First-principles data

When PbS [Pnma] is calculated with HSE06 with spin-orbit coupling, the difference between the direct and fundamental band gaps (HSE06+SOC) is 0.00 eV and the E_g(HSE06) − E_g(HSE06+SOC) is 0.37 eV.